{"compound": "Cu2Ni3Ge2", "space_group": "R-3m", "method": "AM05", "density of states within about 0.4 eV of the Fermi energy [states/eV per atom]": 0.464}
{"compound": "Cs4RhO4", "space_group": "I4/m", "system": "(100) surface plane, 17.2 Å thick film", "method": "r²SCAN+D3(BJ)", "remark": "not the ground state", "surface energy per unit area [J/m2]": 0.48}
{"compound": "Ba4Sr4Si3Ge", "space_group": "P-43m", "method": "TPSSh", "remark": "doubtful: it includes the strain energy of another functional's geometry", "BaSrSi–BaSrGe mixing energy (F-43m endmembers as reference) [meV per atom]": 0.062}
{"compound": "Sr2Au5Al5", "space_group": "Pmmm", "system": "Ga substituting for Al (next to 3 Al and 5 Au), 1 in 10", "method": "TPSS", "remark": "doubtful: it includes the strain energy of another functional's geometry", "substitution energy E_sub [eV]": 0.13}
{"compound": "AuSn3Sb", "space_group": "P21/c", "method": "MS-B86bl", "density of states within about 0.4 eV of the Fermi energy [states/eV per atom]": 0.429}
{"compound": "Ca2Mg3Pd", "space_group": "R-3m", "system": "substitutional Zn on the Mg site, with 8.33% zinc", "method": "HSE", "density of states within about 0.4 eV of the Fermi energy [states/eV per atom]": 0.473}
{"compound": "Heusler Co2FeSi", "system": "substitutional Sb on the Co site, 1 out of 16", "method": "N12", "remark": "doubtful: it includes the strain energy of another functional's geometry", "substitution energy E_sub [eV]": 3.65}
{"compound": "Mg3TiCoRh3", "space_group": "I212121", "method": "GGA-PBEsol", "average volume per atom [Å³/atom]": 14.1}
{"compound": "Ag3Cd2HgP3S12", "space_group": "C2", "method": "GGA-PBEsol", "harmonic average of the effective mass of holes over crystal directions [m₀]": 0.725, "AgHgPS4–AgCdPS4 mixing energy (I-4 endmembers as reference) [meV per atom]": -0.077}
{"compound": "Ti6ZnBi", "space_group": "Pm-3", "system": "substitutional Sb on the Bi site, 1 out of 4", "method": "r²SCAN+SOC", "density of states within about 0.4 eV of the Fermi energy [states/eV per atom]": 1.294}
{"compound": "Hf5MnSb2", "space_group": "C2/c", "system": "neutral Mn-on-Sb antisite, 32-site supercell, all Δμ = 0 relative to the elemental phases", "method": "GGA-PBEsol", "defect formation enthalpy ΔH_f [eV]": 1.54}
{"compound": "ordered Cd0.5Hg0.5S", "space_group": "P-4m2", "system": "(100) surface plane, 10.4 Å thick film", "method": "HSE", "electron affinity χ [eV]": 4.46}